Computed values

[DFT-r2SCAN] Ni_i in amorphous AlN, charge state +3, averaged over the lowest-energy site in each cell (remark: this method missed its lab check; a learned potential made the glass; charge or spin leaves the guest in some cells): d_NN of Ni = 1.85 angstrom
[HSE06-D3(BJ)//r²SCAN+rVV10] α-cristobalite SiO2(101) with 4.9 single silanols per nm², etch step (*O)3SiF + HF(g) → (*O)2SiF2 + *OH (HF breaking the Si-O back bond; biaxially strained by +4%), 1.76 nm² cell: computed band gap of the thin slab before the reaction step, including surface states = 7.48 eV, energy of the highest occupied state of the initial slab, referenced to vacuum = -8.85 eV, position of the slab's lowest empty level prior to reaction, with the vacuum level set to zero = -1.37 eV, computed thin-slab band gap including surface states at the transition state = 7.47 eV, computed electronic band gap of the product-adsorbed thin slab, with surface states included = 7.43 eV
[r²SCAN on HSE06 geometries] alpha-GaN, As substituting for N next to Ca substituting for Ga, charge +2, spin 1/2, about C1 symmetry, nucleus: Ca with 6 N at 2.17 to 2.65 Å and 2 Ga at 2.55 to 2.66 Å, part of the defect, 2.76 Å from the atom with the most spin: ⁴³Ca quadrupolar coupling constant C_Q = 3.19 MHz, Voronoi spin population of the atom = 0.019 electrons
[DD-r²SCAN] monoclinic HfO2 [P2_1/c, #14], S substituting for O next to a H interstitial, 3-coordinate O site, mean O–Hf bond length 2.08 Å, spin-only moments 0 μB (charge +3) and 1 μB (charge +2) (remark: it has rearranged away from the named sites; one charge is never the lowest (negative U)): mass-weighted lattice relaxation ΔQ between the +3 and +2 charge states = 3.93 amu^½ Å, maximum displacement of any atom between the q = +3 and q = +2 geometries = 0.46 angstrom
[harmonic transition-state theory on RPBE//rev-vdW-DF2] the reaction H2O* + O* → 2 OH* on Ir(100) (remark: a lower minimum than the products' lies just after the saddle): log10 of the reverse rate coefficient in s⁻¹ per surface site at 300 °C, for unit coverages of the reacting species = 11.2
[HSE06-D3(BJ)] β-Si3N4(0001) with OH and NH coverages of 6.0 and 6.0 nm⁻², band of the bend of OH bonded to Si (mixed with the antisymmetric Si-N stretch of NH bonded to two Si; Si-O stretch of OH bonded to Si; the higher in wavenumber of 2 such; one mode per cell) at the reacting site after the step O-H* + HfCl4 → O-HfCl3* + HCl, cell area 1.5 nm² (remark: such values missed their lab check in r2SCAN+rVV10; the product may have lower forms): harmonic vibrational frequency = 982 1/cm
[binary-encounter-Bethe (BEB) theory on G0W0 levels//ωB97X-D3(BJ)] gaseous RhBr(CO)3, name: bromotricarbonylrhodium (remark: not checked against measurements): electron-impact ionisation rate coefficient for Maxwellian electrons at kT = 2 eV = 7.1e-16 m³/s, electron-impact ionisation rate coefficient for Maxwellian electrons at kT = 3 eV = 5e-15 m³/s, electron-impact ionisation rate coefficient for Maxwellian electrons at kT = 5 eV = 2.8e-14 m³/s, electron-impact ionisation rate coefficient for Maxwellian electrons at kT = 10 eV = 1.4e-13 m³/s
[LC-ωPBE-D3(BJ)/SMD//B3LYP-D4] Ge–Si bond cleavage in GeH(SiH3)F-SiH3 (a cluster model of SiGe) by OH⁻ in aqueous solution, 3 additional explicit H₂O, etchant at 1 mol L⁻¹, associative reaction path (remark: this method missed its lab check): G_rel(TS2) at 25 °C (Ge–Si bond rupture, isolated reactants = 0) = 118.5 kJ mol⁻¹
[rev-vdW-DF2] clean AlN(10-10) surface, ordered monolayer of the carboxylic acid C3H6O2 (R-COOH → RCOO* + H*, R = ethyl, H* on a surface anion), areal density 3.24 nm⁻², 1-molecule supercell (remark: this kind of calculation missed its lab check; such changes were mostly too negative): work function shift ΔΦ on coating (vacuum-level step, excluding band bending) = -1.87 eV
[LAK ΔSCF on r²SCAN geometries] amorphous In-Ga oxide (In:Ga = 1:2), Ga atom (neighbours O at 1.86, 1.91, 1.98, 2.00 and 2.14 Å; nearest metal Ga at 2.81 Å; 3.72 Å from the defect) at an O vacancy (charge +2; the missing O was bonded to 1 In and 2 Ga; nearest metals Ga at 1.8 Å, In at 2.1 Å, Ga at 2.6 Å, Ga at 3.2 Å and In at 3.3 Å) (remark: not checked against measurements; a learned potential made the glass; includes a lasting rearrangement of the glass; without the cell's charged background, about 0.2 eV higher per unit of positive charge): Ga 2p core-level binding energy shift relative to the Ga average in the defect-free film = 0.77 eV
[CCSD(T) with measured sublimation enthalpies and rev-vdW-DF2's formation energy of the solid] ScBr3(g) + (5/2) SiH2Cl2(g) = ScSi(s) + (3/2) SiBr2(g) + 5 HCl(g): reaction enthalpy at 298 K = 6.26 eV
[r²SCAN with semicore states] amorphous In-Zn-O with In:Zn = 1:2, In atom (bonded to 5 O at 2.07 to 2.20 Å), defect-free quenched configuration #5 (remark: such values missed their lab check, which had only other elements; a learned potential made the glass; the sign means little, as η is near 1): ¹¹⁵In C_Q = 197 MHz
[DD-PBE0 on HSE06 geometries] zinc-blende GaP, As substituting for Ga, charge -1, spin 1/2, about C3v symmetry, nucleus: As with 3 P at 2.40 to 2.42 Å, part of the defect and with the most spin (remark: a mean over unlike nuclei or directions): ⁷⁵As nuclear quadrupole coupling constant = -197 MHz, Voronoi spin population of the atom = 0.295 electrons
[DFT-r2SCAN] interstitial H near the interface of SiO2 on 4H-SiC(11-20), 2.2 Å into the amorphous SiO2 from interface 1, bonded to 1 O at charge +1, bonded to 1 O at charge -1 (remark: one site in one model; includes a wider rearrangement of the stack; the defect moves or rebonds away from this site; the H stays a proton, with its electrons on the stack's own atoms; its depth differs with its charge; the same calculation in HSE06 missed its lab check): U_eff (q = 0) = -1.74 eV
[DFT-r2SCAN] SnAu [P6_3/mmc, #194], NiAs prototype, fully relaxed shear in the (0001)[1-100] slip system: shortest Au–Sn bond length at peak stress among bonds present in the unstrained crystal = 2.77 angstrom, d_max(Au–Sn) at peak stress over pairs that are neighbors at zero strain = 3.13 angstrom, shortest interatomic distance d(Au–Au) at the highest stress for pairs that were neighbours before straining = 2.85 angstrom, length of the longest original Au–Au bond at the stress maximum = 2.85 angstrom
[DFT-PBEsol] adsorbate-free Al(111), band of the Mo-O stretch of O bonded to Al and Mo (one mode per cell) at the reacting site after the step MoO2Cl2 → MoOCl2* + O*, cell area 1.1 nm² (remark: not checked against measurements; the product may have lower forms): I_IR per cell (E ⊥ surface) = 13 km/mol
[HISS + transition-state theory with a kT/h prefactor] V_O near the orthorhombic Hf0.5Zr0.5O2(100)/amorphous SiO2 interface, 3.0 Å into the orthorhombic Hf0.5Zr0.5O2 from interface 1, total charge +2, reaction: H in the O vacancy + H on a nearby anion → the vacancy + H2 (remark: one path at one site in one model; the reactants have a lower arrangement; not checked against measurements): log10 of the ZPE-corrected forward rate constant in s⁻¹ at 125 °C = 6.2, log10 of the ZPE-corrected forward rate constant in s⁻¹ at 400 °C = 9.2
[DFT-HSE06] near-interface Ge vacancy in HfO2/Ge(001), at a depth of 4.7 Å in the Ge from interface 1, between its upper (001) surface and HfO2, site bound to 4 Ge (remark: one site in one model; one charge is only metastable; this method missed its lab check): defect level for the vertical transition from charge +2 to +1, measured from the germanium valence band edge = -0.04 eV, lattice relaxation energy following the vertical +2 → +1 transition = 0.30 eV, defect level for the vertical transition from charge +1 to +2, measured from the germanium valence band edge = -0.49 eV, lattice relaxation energy following the vertical +1 → +2 transition = 0.15 eV, 1D configuration coordinate offset ΔQ, charge states +2/+1 = 4.4 amu^½ Å
[CCSD(T)//ωB97X-D3(BJ)] bimolecular gas-phase insertion step GeH2 + TiI4 → Ti(GeH2I)I3 (remark: the same calculation in ωB97M-V missed its lab check on activation energies; its basis overbinds saddles with such heavy atoms, so the barrier is probably too low): TS enthalpy at 298 K relative to separated reactants (singlet pathway, step 2 of 2) = -113.6 kJ mol⁻¹
[RPBE//rev-vdW-DF2] atomic N on Me-amd-precovered (2.5 nm⁻²) Rh(111), 1.57 nm² cell, Me-amd: N,N'-dimethylacetamidinate (remark: the same calculation in rev-vdW-DF2 missed its lab check on clean surfaces): E_form using NH3 gas and H2 gas as references = 0.79 eV
[DFT-PBEsol] volume diffusion of oxygen in ruthenium (remark: the same calculation in r2SCAN missed its lab check): activation energy for diffusion (including any defect formation energy) = 1.04 eV
[RPBE//rev-vdW-DF2] an adlayer of atomic F on Al/Cu-terminated θ-CuAl2(101), 1.41 nm² cell (remark: not checked against measurements; the surface itself rearranges; at best metastable in rev-vdW-DF2; may be far too high, as forms that rebuild the surface were set aside): ΔE_f per adsorbate at 12.8 nm^-2 vs. F2(g), mean = -3.89 eV
[B3LYP-D4/C-PCM] second transition state for In–O bond cleavage in the In2O3 cluster model In(OH)2(H2O)-OIn(OH)2(H2O) by HF and H3O⁺ in aqueous solution, 3 further explicit waters, etchant at 1 mol/L, its parts already together, a path on which the metal first binds the new group; at this point: 2 H transfers: In-O bond distance (bond to the leaving group) = 2.301 angstrom, abs(ν_imag) = 563 1/cm
[LAK on r²SCAN geometries] amorphous In-Zn-O with In:Zn = 2:1, In atom (bonded to 6 O at 2.15 to 2.22 Å), defect-free quenched configuration #4 (remark: such values missed their lab check, which had only other elements; a learned potential made the glass): ¹¹⁵In C_Q = -111 MHz
[optB88-vdW//rev-vdW-DF2] NiCl2* scission to NiCl* + Cl* over Ni-terminated δ-phase Ni2Si (100) (lattice axes b < a < c) carrying 3.8 preadsorbed N(CH3)2 per nm², surface cell area 1.05 nm² (remark: the same calculation in rev-vdW-DF2 missed its lab check on clean surfaces' barriers; the surface itself rearranges; the layer rearranges into a higher form than its reference, and a lower one may exist): reaction barrier measured from the adsorbed reactant = 0.08 eV, energy of the activated complex relative to the reactant in the gas phase = -3.19 eV, E_TS(covered) − E_TS(clean), both relative to the gas phase = 0.35 eV
[r²SCAN+rVV10] unsupported 5-cation-layer ZrO2 (211) slab cleaved from the antipolar Pbca phase, indices based on a 10.1 × 5.3 × 5.1 Å unit cell, -3% in-plane biaxial strain, no adsorbates (remark: not checked against measurements; the k-mesh can miss a band edge): bulk-referenced electron affinity (average of the two surfaces) = 2.65 eV
[PBE0-D3(BJ) on r²SCAN+rVV10 geometries] Ga2O3 (amorphous), reaction Ga-O + H2 → Ga-H + H-O of one molecule with one Ga-O bond, bond selected as typical, Ga–O distance 1.87 Å, first shell of 4 O for the attacked Ga and 3 Ga for the leaving O, Ga–O–Ga angles involving the bond 111°, 121° (remark: the same calculation in r2SCAN+rVV10 missed its lab check on reaction energies; a learned potential made the glass; other bonds change too; the search is unsure in glasses with a metal; reducing the cations instead may be far more favourable): ΔE_rxn (vs. free molecule + empty glass, negative = favourable) = 1.14 eV
[HISS] hexagonal La2O3, Ni substituting for La, total magnetization (μB): 4 for q = +1, 3 for q = 0 (remark: the same atoms are lower as another defect; such values missed their lab check): ΔE_rel at q = +1, initial geometry q = 0 = 1.14 eV, Huang–Rhys S of the final charge state +1 after a vertical transition at the geometry of charge state 0 = 41, 1D effective phonon energy ħΩ, charge +1, +1/0 CCD = 23 meV, ΔE_rel at q = 0, initial geometry q = +1 = 1.25 eV, Huang–Rhys S of the final charge state 0 after a vertical transition at the geometry of charge state +1 = 41, 1D effective phonon energy ħΩ, charge 0, +1/0 CCD = 26 meV
[r²SCAN+rVV10] amorphous InGaZnO4 surface with an OH density of 6.9 nm⁻², reaction O-H* + Ta(NMe2)5 → O-Ta(NMe2)4* + HNMe2 (first ligand exchange), 1.16 nm² surface cell (remark: crowded by its periodic images; one patch of a glass that a learned potential made; the saddle may be that of another motion): ZPE contribution to the barrier height from an intermediate = 0.02 eV, zero-point energy correction to the transition-state energy relative to the separated reactants = 0.02 eV
[DFT-r2SCAN] α-quartz GeO2 [P3121], Ir on Ge's site (remark: this charge state isn't settled): d_min(Ir–O), q = -3 = 1.90 angstrom, Δr(Ir) from the lattice site, q = -3 = 0.68 angstrom
[ωB97X-D3(BJ)] IrH(PF3)3 + NH3 → IrH2(NH2)(PF3)3 (gas phase, oxidative addition) (remark: a species has a lower, rearranged form; the path may end in a higher isomer of the product; a species is a high-lying triplet, not what would really form): Δ_rS(298 K, 1 bar) = -141.0 J/(mol K), zero-point energy correction to the reaction enthalpy = -4.3 kJ mol⁻¹
[DFT-r2SCAN] amorphous Ga-Zn-O with Ga:Zn = 1:5, Zn atom (with a share of the trapped electrons; neighbours O at 1.96, 1.99 and 2.07 Å; nearest metal Zn at 2.43 Å; 3.03 Å from the defect) at interstitial H (charge -1; as a hydroxyl; nearest metals Zn at 2.2 Å, Zn at 2.4 Å, Zn at 2.4 Å, Zn at 2.4 Å and Zn at 2.8 Å) (remark: such values missed their lab check; a learned potential made the glass; it may ionize in a larger cell; metals trap two of the electrons, and in HSE06 such forms are almost never as stable as charge +1; includes a lasting rearrangement of the glass): zinc-67 quadrupolar coupling C_Q = -9.1 MHz, electric-field-gradient (EFG) asymmetry η = 0.86